* Re segregated at the Σ5 (310)[001] symmetric tilt grain boundary in fcc Cu, area per solute atom of 0.81 nm²: RPBE (remark: only its sign in r2SCAN was checked against measurements) Rice-Wang strengthening energy per solute atom (positive = strengthening, negative = embrittling), solute left at its as-cleaved site 1.26 eV